crystal	system	functional	remark	common logarithm of the fraction of sites occupied by the intact molecule at equilibrium at 250 °C, disregarding reactions
amorphous SiO2 with 4.1 OH/nm²	tricarbonyl(2,3-dimethylbutadiene)ruthenium adsorbed on a full inhibitor layer of bis(dimethylamino)dimethylsilane (bound by SiMe2(NMe2)2 + H* → SiC4H12N* + C2H7N; 2.1 per nm²), less one molecule per cell,, 1.45 nm² supercell, gas pressure 10 Pa	transition-state theory on rev-vdW-DF2//r2SCAN+rVV10	not checked against measurements; one patch of a glass that a learned potential made; the reference layer relaxed to a lower form; the slab has a lower form; with estimated vibrations	-10.1